Calculated properties

Calculations on a Si dangling bond (backed by two Si and one O) near the interface of SiO2 on Si(001) (model 3) (in the silicon, 0.8 Å away from interface 2) with DFT-HSE06 (remark: one site in one model; shallow levels aren't counted) yield a stable charge state at the Si VBM of 1 e and an equilibrium charge state at EF = EC in Si of 0.00 e.
With HISS, we obtain for an N dangling bond (backed by two Si) near the interface of Si3N4 on Si(001) (distance from interface 1 into the amorphous Si3N4: 0.4 Å) (remark: one site in one model; shallow levels aren't counted; the defect moves or rebonds away from this site) a stable charge state at the Si VBM of 1 e and an equilibrium charge state at EF = EC in Si of -1 e.
Calculations on interstitial H near the interfaces of the HfO2/SiO2 stack on Si(110) (2.3 Å into the amorphous HfO2 from interface 3, the second interface of SiO2 with HfO2, bonded to 1 O at charge +1, bonded to 3 Hf at charge -1) with TASK (remark: one site in one model; shallow levels aren't counted; its depth differs with its charge) yield a stable charge state at the Si VBM of 1 e and an equilibrium charge state at EF = EC in Si of -1 e.
With HISS, we obtain for a Si vacancy near the interface of Si4O5N2 on Si(001) (3.3 Å into the Si from interface 2, at a site bonded to 4 Si) (remark: one site in one model; shallow levels aren't counted; includes a wider rearrangement of the stack; the carrier is trapped on other atoms nearby; probably a metastable form) a stable charge state at the Si VBM of 1 e and an equilibrium charge state at EF = EC in Si of -2 e.